cubic BN, interstitial N (N_i), charge 0, spin 1/2, about D2 symmetry, nucleus: B with 4 N at 1.55 to 1.56 Å, 6.03 Å from the atom with the most spin, mean of 4 alike / hybrid DFT (HSE06) / nuclear quadrupole coupling constant of ¹¹B 0.08 MHz / ∫(ρ↑ − ρ↓) dV over the atom's Voronoi cell 0.001 electrons / N_p↑ − N_p↓ in the atom's PAW sphere 0.001 electrons
4H-SiC (space group P6_3mc, no. 186), B–B defect pair (B_C–B_C), 4H polytype, charge +1, spin 1/2, on the quasi-cubic site of C and the quasi-cubic site of C, about C1 symmetry, nucleus: B with 4 Si at 1.94 to 2.12 Å, part of the defect and with the most spin / r2SCAN on HSE06 geometries (remark: probably depends on the cell's size) / nuclear quadrupole coupling constant of ¹¹B 2.61 MHz / ∫(ρ↑ − ρ↓) dV over the atom's Voronoi cell 0.114 electrons